| compound | case | method | remark | result |
|---|---|---|---|---|
| amorphous multicomponent oxide with In, Ga and Zn cations in a mole ratio of 3:1:2 | In atom (bonded to 5 O and 1 H; to 6 O without the defect; 1.87 Å from the defect) at an O vacancy with one H 4.0 Å away (charge -1; as H on metal; the missing O was bonded to 2 In and 2 Zn; the metals nearest to the vacant site are In at 1.3 Å, In at 1.7 Å, In at 2.8 Å, Zn at 3.8 Å and Ga at 3.8 Å) | r2SCAN meta-GGA | not checked against measurements; a learned potential made the glass; metals trap two of the electrons, and in HSE06 such forms are almost never as stable as charge +1; without the cell's charged background, about 0.2 eV higher per unit of positive charge; with the core hole its sign may differ | In 1s BE shift (initial state only) vs. mean In BE of the defect-free film 0.21 eV; In 1s binding energy shift without final-state effects, relative to the same atom in the absence of the defect 0.32 eV |
| the reaction CH3C(CH3)N* → CH3C(CH2)N* + H* on Al-terminated NiAl(100) | - | r2SCAN+rVV10//rev-vdW-DF2 | not checked against measurements | reaction energy at infinite separation of the adsorbed species -0.51 eV |
| B_1 on Ta(100) | - | transition-state theory on r2SCAN+rVV10 | this method missed its lab check on barriers | rate constant k_hop(25 °C) per path, easiest direction 1.3e-24 s⁻¹; rate constant k_hop(100 °C) per path, easiest direction 3.6e-17 s⁻¹; rate constant k_hop(250 °C) per path, easiest direction 1.1e-08 s⁻¹; rate constant k_hop(400 °C) per path, easiest direction 0.00054 s⁻¹ |
| SiH3Cl* scission to SiH3* + Cl* on Si-terminated RhSi (011) (MnP structure type, axis convention b < a < c) precovered by 10.1 F nm⁻² | simulation cell of 1.58 nm² in the surface plane | rev-vdW-DF2 | this method missed its lab check on clean surfaces' barriers; the layer has a lower arrangement that the search missed; the barrier may be too high, as the path starts above the reactants' lowest state; the surface itself rearranges; counts from the reactant's rearranged layer; the top may be too high, as its layer is in a higher form than the reactant's; may include a further rebuilding of the surface; a lower path, on which other bonds change too, may exist; DFT didn't follow the whole path; it binds differently on the clean surface; the clean surface's value is doubtful | change in transition-state energy from the clean surface, with both energies relative to the gas 3.47 eV |
| c-boron nitride | nitrogen antisite on the boron site, spin state with total moment 1 μB for defect charge -1 and 0 μB for defect charge -2, metastable form of the defect at charge -2 | DD-r2SCAN | such values missed their lab check | emission linewidth at 0 K for hole capture by the -2 charge state 0.60 eV |
| Si–O bond cleavage in the aluminum silicate cluster model SiF3–OAl(OH)2(H2O) by F⁻ in aqueous solution | with 3 extra explicit water molecules and 1 M etchant, via an associative route | ωB97M-V/C-PCM//B3LYP-D4 | this method missed its lab check; in ωB97M-V/SMD it lies below a neighboring minimum, so is no barrier from that side; includes the metal's uptake of water; the metal may hold too few waters; forms with a further bridge, which can be much lower, were left out | G(TS4) − G(separated reactants) for H transfer at 25 °C -42.8 kJ mol⁻¹ |
| the reaction H2* → 2 H* on Al-terminated γ-TiAl(110) precovered with 4.4 N(CH3)2 per nm² | 1.37 nm² cell | harmonic transition-state theory on RPBE//rev-vdW-DF2 | the saddle is mainly another motion than the bond's breaking; the reactant is unbound in this method, so this means little | log10 of the forward rate constant in s⁻¹ at 200 °C 2.4; log10 of the forward rate constant in s⁻¹ at 300 °C 3.8; log10 of the forward rate constant in s⁻¹ at 400 °C 4.8 |
| RhF6* dissociation to RhF5* + F* on O/Rh(111) with 9.9 O atoms/nm² | simulation cell of 1.01 nm² in the surface plane | rev-vdW-DF2 | this method missed its lab check on clean surfaces' barriers; the barrier may be too high, as the path starts above the reactants' lowest state; the layer rearranges into a higher form than its reference, and a lower one may exist; the search may have missed a lower arrangement of the layer; any barrier to entering the layer is left out; no saddle was found on the path | energy of the highest point on the proposed path relative to the gas-phase reactant -1.06 eV |
| H-terminated 4H-SiC(0001) (one H per surface Si atom) | etch step (*C)2SiH2 + H(g) → (*C)SiH3 + *C• (H• breaking the Si-C back bond, from the Si side; once the site has reacted with 1 H2), periodic slab with a lateral area of 0.98 nm² | r2SCAN+rVV10 | on the hexagonally stacked one of this polytype's two terraces | r(Si–H) (newly formed bond, product) 1.47 Å |
| densified vitreous SiO2 | reaction Si-O + HCl → Si-Cl + H-O of one molecule with one Si-O bond, one typical bond, r = 1.63 Å, θ(Si–O–Si) = 124°, nearest neighbors of attacked Si: 4 O, of leaving O: 2 Si | PBE0-D3(BJ) on r2SCAN+rVV10 geometries | not checked against measurements; the glass is a bond-switching model | pre-reactive complex energy relative to the separated reactants (free molecule and empty glass) 1.39 eV |
| (111) surface of silicon with one H atop every top-layer Si atom | etch step (*Si)SiBr3 + Br(g) → *Si• + SiBr4(g) (Br• breaking the last Si-Si back bond; once the site has reacted with 2 HBr), lateral cell area of 1.15 nm² | RPBE//r2SCAN+rVV10 | not checked against measurements; its electronic state is in doubt; the path was followed in a higher electronic state; without the halogen atom's spin-orbit coupling | reaction energy with products still adsorbed, relative to the separated reactants -2.67 eV |
| NH2/NH-terminated β-Si3N4(0001) (6.0 NH2/nm², 6.0 NH/nm²) | etch step (*N)2(*NH)SiCl + HF(g) + H2O(g) → (*N)2(*NH)SiF + HCl(g) + H2O(g) (HF replacing Cl, with H2O as the proton's relay), periodic slab with a lateral area of 1.50 nm² | HSE06-D3(BJ)//r2SCAN+rVV10 with a ωB97M-V cluster correction | not checked against measurements | E_coads (both molecules before reaction, negative when bound) -1.34 eV |